We ran harmonic transition-state theory on r2SCAN+rVV10//rev-vdW-DF2 on the reaction Ru(PhEt)(chd)* + O* → Ru(PhEt)* + cyclo[CH(O)CH2CH2CHCHCH]* on Ru(10-15) (PhEt: ethylbenzene, chd: 1,3-cyclohexadiene) (remark: the same calculation in rev-vdW-DF2 missed its lab check on barriers; an adsorbate's ring lies on the surface, and has nearly left its metal; the saddle is only one stage's, and another may be higher; the barrier may be too low, as DFT didn't follow the whole path; the barrier may be far too high, as the path may not begin at the reactant's lowest pose; the path may not begin at the reactant's pose; DFT didn't follow the whole path; the saddle is mainly another motion than the bond's breaking) and found that its log10 k<sub>b</sub> (s⁻¹ per site, unit coverages) at 300 °C is -8.3.
When the reaction Rh(EtCp)(cod)* + H* → Rh(cod)* + EtCpH* on Rh(211) (EtCpH: 1-ethylcyclopentadiene, cod: 1,5-cyclooctadiene) is calculated with harmonic transition-state theory on r2SCAN+rVV10//rev-vdW-DF2 (remark: the same calculation in rev-vdW-DF2 missed its lab check on barriers; the saddle is only one stage's, and another may be higher; a lower path, on which other bonds change too, may exist; the barrier may be far too high, as the path may not begin at the reactant's lowest pose; DFT didn't follow the whole path; the slab's lower magnetic state isn't used), the log10 k<sub>b</sub> (s⁻¹ per site, unit coverages) at 300 °C is -8.2.
We ran harmonic transition-state theory on r2SCAN+rVV10//rev-vdW-DF2 on the reaction SiH4* → SiH3* + H* on Mo(321) precovered with 5.4 Si per nm² (1.11 nm² cell) (remark: the same calculation in rev-vdW-DF2 missed its lab check on clean surfaces' barriers; an adsorbed state may be short-lived) and found that its log10 k<sub>b</sub> (s⁻¹ per site, unit coverages) at 300 °C is 3.8.
When the reaction Al(Me-amd)Cl* → AlCl* + Me-amd* on Al-terminated NiAl(100) (Me-amd: N,N'-dimethylacetamidinate) is calculated with harmonic transition-state theory on r2SCAN+rVV10//rev-vdW-DF2 (remark: the same calculation in rev-vdW-DF2 missed its lab check on barriers; a lower minimum than the products' lies just after the saddle), the log10 k<sub>b</sub> (s⁻¹ per site, unit coverages) at 300 °C is 6.1.
When the reaction Ir(cod)(Cp)* + O* → Ir(cyclo[CCH2CH2CHCHCH2CH2CH])(Cp)* + OH* on Ir(100) (cod: 1,5-cyclooctadiene) is calculated with harmonic transition-state theory on RPBE//rev-vdW-DF2 (remark: an adsorbate's ring lies on the surface, and has nearly left its metal; a lower path, on which other bonds change too, may exist; a much lower path may exist), the log10 k<sub>b</sub> (s⁻¹ per site, unit coverages) at 300 °C is -19.4.
When the reaction TiBr4* + H* → TiBr3* + HBr* on Si/Ti-terminated C54-TiSi2(131) (axes a < b < c) is calculated with harmonic transition-state theory on RPBE//rev-vdW-DF2 (remark: the path's real top is probably higher; probably too high; only an estimate, as no saddle converged), the log10 k<sub>b</sub> (s⁻¹ per site, unit coverages) at 300 °C is 8.2.
When CoH(PF<sub>3</sub>)<sub>4</sub>(a) → Co(PF<sub>3</sub>)<sub>4</sub>(a) + H(a) on CoSi<sub>2</sub>(110)-Co/Si is calculated with harmonic transition-state theory on RPBE//rev-vdW-DF2, the log10 k<sub>b</sub> (s⁻¹ per site, unit coverages) at 300 °C is 12.1 and the log10 of the reactive sticking probability at 300 °C is -15.6.
We ran harmonic transition-state theory on RPBE//rev-vdW-DF2 on the dissociation of adsorbed SiFI3 into adsorbed SiFI2 and I on Ni/Si-terminated NiSi(010) (b < a < c setting) (remark: it probably has a faster way to split; no saddle, as the path falls straight to the products; a reactant or product has no intact minimum) and found that its log10 k<sub>b</sub> (s⁻¹ per site, unit coverages) at 300 °C is 2.5.